DFT results

Compound & Symmetry & Theory & Remark & Largest local moment [Bohr magnetons] & Magnetization [T] & Magnitude of the spin polarisation of the Fermi-level density of states [%] & Energy by which FM order is favored over the best competing order [meV per magnetic atom] \\
\hline
Au20Co18Ge3 & P3 & r2SCAN & the magnetic order is undecided & 1.98 & 0.62 & 49 & 0.0 \\